Formula, Space group, Method, Remark, "E_mix (ref. VGe and VSi, both P213) [meV per atom]"
GeSiV2, P2_1, LAK, doubtful: it includes the strain energy of another functional's geometry, 10.39